DFT results

We ran DFT (PBEsol) on Nd2O2(SO4) (space group C2/c, no. 15) and found that its f → unoccupied band transition energy within Hubbard-I is 6.9 eV.
We ran DFT (PBEsol) on PrNdTe2 (space group R-3m, no. 166) and found that its f → unoccupied band transition energy within Hubbard-I is 4.5 eV.